First-principles data

CHCHCHCC* on Ir(100) was studied in rev-vdW-DF2 (remark: this method missed its lab check), where its formation energy relative to CH4(g) and H2(g) equals 4.05 eV.